First-principles data

The reaction SiHCl3(g) → SiCl3* + H* (dissociative adsorption; SiCl3 goes to the Sn atom and H to the Ge atom) at neighbouring atoms of two dimers in one row (bare Ge and bare Sn) on clean Ge(001)-(2×1) (A = 2.56 nm² per surface cell) was studied in r²SCAN+rVV10, where its bond distance of the new Si-Sn bond in the product state equals 2.56 Å and its bond distance of the new H-Ge bond in the product state equals 1.54 Å.